Simulation summary

CaBe4CN2 [No. 123] by r²SCAN → total magnetic moment per atom 0.00 μB/atom
chalcopyrite ZnGeSb2, (211)-oriented surface by r²SCAN → E_surf 0.60 J m-2